the reaction CH3C(C)CH3* → CH3C(C)CH2* + H* on Mo/N-terminated β-Mo2N(001) was studied in r²SCAN+rVV10//rev-vdW-DF2 (remark: not checked against measurements), where its energy of reaction with all species adsorbed separately equals -0.08 eV. the aqueous oxidation of the Si-H bond of Si(GeH3)(SiH3)(OH)-H (a cluster model of SiGe) by peracetic acid (3 further explicit waters, etchant at 1 mol/L, multistep oxidation) was studied in PBE0-D3(BJ)/SMD//B3LYP-D4 (remark: this method missed its lab check), where its reactant-complex free energy at 25 °C, referenced to the free reactants equals 14.4 kJ mol⁻¹, its G(first intermediate, adduct) − G(separated reactants) at 25 °C equals 69.3 kJ mol⁻¹, its relative free energy at 25 °C of the adduct formed as the second intermediate, with the sum of the isolated reactants set to zero equals 39.4 kJ mol⁻¹, its Gibbs energy of the third transition state relative to the separated reactants (H-O forms, Si-H breaks, O-O breaks and 3 H transfers, 25 °C) equals 86.1 kJ/mol and its ΔG of the product complex vs. separated reactants (25 °C) equals -424.0 kJ mol⁻¹. Si–O bond scission in Si(OH)₂F-OSiH₃, a molecular model of SiO₂, via acidic hydrolysis with H₃O⁺ in water (4 further explicit waters, etchant at 1 mol/L, associative path) was studied in LC-ωPBE-D3(BJ)/SMD//B3LYP-D4 (remark: this method missed its lab check; in ωB97M-V/SMD it lies below a neighboring minimum, so is no barrier from that side; probably too high, as the hydronium must stay beside the bond), where its relative Gibbs energy of TS2 (hydrogen transfer, 25 °C, separated reactants as zero) equals 57.4 kJ mol⁻¹. Within a mean-field microkinetic model on optB88-vdW//rev-vdW-DF2 (worse than guessing on published processes), thermal ALD of Ru on Ru(10-15) using Ru(acac)3 and O₂ (doses: 10 Pa for 2 s then 100 Pa for 10 s, with 5 s purges, acac: acetylacetonate) (remark: this model missed its lab check; every site acts as a step edge in the model; the precursor already loosens a ligand as it lands; the model has no sink for the precursor's carbon, so any that stays limits growth; saturation is unsure, as dense layers rebuild the surface; no growth of Ru, with solid RuO2 favoured; that may be false, as this functional puts deposition too far uphill) is found to have a net growth per cycle (GPC) of Ru at 100 °C of 0.00 atoms/nm² and a net growth per cycle (GPC) of Ru at 200 °C of 0.00 atoms/nm².